DFT results

Calculations on In substituting for Pb (next to 6 Te) in Pb2MgSeTe2 (P3m1) (1 in 8) with PBE (remark: doubtful: it includes the strain energy of another functional's geometry) yield a substitution energy of 0.5 eV. With PBEsol, we obtain for δ-Ni₃Ta (100) (6.3 Å thin film) a mean distance to the nearest neighbour of 2.478 Å, a distance between the film's outermost nuclei of 4.175 Å and a shortest distance between two atoms of 2.420 Å. Calculations on the (001) surface of ZrTiO4 (P21) (10.3 Å film) with revTPSS yield an ionization energy of 4.2 eV. Calculations on the (100) surface of Pt2Si (I4/mmm) (9.9 Å film) with optB86b-vdW yield a work function of 5.4 eV. Experimentally, Pt2Si (I4/mmm) has a work function of 5.6 eV.